Simulation summary

| Compound | Space group | Functional | Remark | Enthalpy of formation [eV/atom] | experiment |
|---|---|---|---|---|---|
| Zn2AcPAs2N2 | #42 | rSCAN | doubtful: it includes the strain energy of another functional's geometry | -0.50 | - |
| InY3Mg2 | #164 | optB86b-vdW | - | -0.28 | - |
| YLa2F3At6 | #8 | HSE06+D3(BJ) | - | -2.64 | - |
| Zn2Ca3Na | #99 | PET-OMat-S (machine-learned potential) | - | -0.10 | - |
| Y2InN | P63/mmc | GGA-PBEsol | - | -1.14 | - |
| InAl2B2As5 | #8 | r²SCAN | - | -0.18 | - |
| AuInTe2 | I-42d | HSE | - | -0.33 | - |
| WAu | Cmme | r²SCAN+SOC | - | 0.26 | - |
| Au2SiSb | #160 | rev-vdW-DF2 | - | 0.09 | - |
| RuLaSi3 | #107 | RPA@r²SCAN | - | -0.64 | - |
| HfSi | Cmcm | MS-B86bl | - | -0.78 | HfSi (Pnma): formation enthalpy -34 kcal/mol (298 K, listed as formation energy) |
| Ga2CdSe3Te | #1 | GGA-PBEsol | - | -0.52 | - |
| LiRbTe | #129 | LDA | doubtful: it includes the strain energy of another functional's geometry | -1.16 | - |
| Nb4InGaC2 | P-6m2 | BEEF-vdW | - | -0.50 | - |
| RhAsS | #198 | PET-OMAD-S+D3(BJ) (machine-learned potential) | - | -0.78 | - |
| Pd3CdCa8 | #89 | HSE | - | -0.47 | - |
| Na2RbCsS2 | #99 | PET-OMAD-S+D3(BJ) (machine-learned potential) | - | -1.24 | - |
| Al2STeSe | #9 | SCAN+rVV10 | - | -0.89 | - |
| AlIn5P4Sb2 | #156 | SevenNet-l3i5 (machine-learned potential) | - | -0.18 | - |
| CaBaPH | #186 | LDA+SOC | doubtful: it includes the strain energy of another functional's geometry | -0.95 | - |
| VW2C3 | #8 | GGA-PBEsol | - | -0.22 | - |
| Cu3Ta | #225 | r²SCAN | - | 0.11 | - |
| Be4Mg2S3Se3 | #156 | vdW-DF3-opt2 | - | -1.10 | - |
| Mn2GeSe4 | #121 | r²SCAN | doubtful: it relaxed to a cell whose proportions differ from the given one's by over 8% | -0.68 | - |
| ZrHfSbN | #187 | r²SCAN-L | - | -1.12 | - |
| half-Heusler AlLiSi | - | GGA-PBEsol | - | -0.21 | - |
| Ga4InAs3Sb2 | #160 | GGA-PBEsol | - | -0.18 | - |
| hexagonal SnMn3 | #194 | rev-vdW-DF2 | doubtful: it includes the strain energy of another functional's geometry | 0.29 | - |
| RuMnAs4 | #10 | vdW-DF-cx | doubtful: it includes the strain energy of another functional's geometry | -0.30 | - |
| Al2N | #166 | r²SCAN+D3(BJ) | - | -0.68 | - |
| YAl2Ge2 | P-3m1 | LDA | doubtful: it includes the strain energy of another functional's geometry | -0.47 | - |
| InAlB2PAs3 | #8 | HSE | - | -0.04 | - |